Task: estimate the vdW-DF2 result for Sr3LaAg2Zn2 [Cm, no. 8] (remark: doubtful: it includes the strain energy of another functional's geometry).
Answer: enthalpy of mixing ΔH_mix from the Amm2 end members Sr2AgZn and La2AgZn 9.166 meV/atom